With r2SCAN, we obtain for an O atom (bonded to 2 In and 1 Zn; 2.91 Å from the defect) at interstitial H (charge +1; as a hydroxyl; nearest metals Zn at 2.4 Å, Zn at 2.4 Å, In at 2.7 Å, In at 2.7 Å and In at 2.7 Å) in InGaZnO4 in a low-density amorphous state at 5.24 g/cm³ (remark: not checked against measurements; a learned potential made the glass; without the cell's charged background, about 0.2 eV higher per unit of positive charge; with the core hole its sign may differ) an O 1s binding energy shift in the initial-state approximation, relative to the O mean in the pristine film of -0.61 eV and an O 1s binding energy shift in the initial-state approximation, relative to the same atom without the defect of 0.23 eV.